formula	system	theory	remark	minimum Ti-Cu distance [Å]	minimum Ti-Al distance [Å]	normal expansion relative to the clean grain boundary [Å]
Ti substituting for Al at the (101)[010] symmetric tilt grain boundary in θ-CuAl2	4.34 solute atoms per nm²	r²SCAN	a lower structure of the clean boundary exists	2.70	2.82	0.03